Simulation summary

At the PET-OMat-S (machine-learned potential) level, In2BAsSb2 [P3m1] shows a bulk modulus of 48 GPa.